Computed values

## Hf$_2$VC$_3$ in No. 12
DFT-PBE results
ΔE$_f$: -0.7 eV/atom